Calculated properties

Q: What does PBEsol ΔSCF on HSE06 geometries give for a Si atom (bonded to 1 O at 1.64 Å and 3 Si at 2.35 to 2.38 Å; bonded to the added O; 1.1 Å into the Si from the interface) at an N dangling bond (backed by two Si) with O in place of the N (charge 0; 0.1 Å into the amorphous SiO2 from the interface) in a stack of nitrided SiO<sub>2</sub> layer on (110)-oriented Si (remark: atoms' shifts narrowly missed their lab check; one small model of the interface; the frozen core made Si's shifts 12% too large in test molecules)?
A: The core-level Si 2p binding-energy shift (relative to the mean line inside the Si without the defect) is 0.67 eV, the initial-state part of the Si 2p shift (relative to the mean line inside the Si without the defect) is 0.29 eV and the final-state (screening) part of the Si 2p shift (relative to the mean line inside the Si without the defect) is 0.38 eV.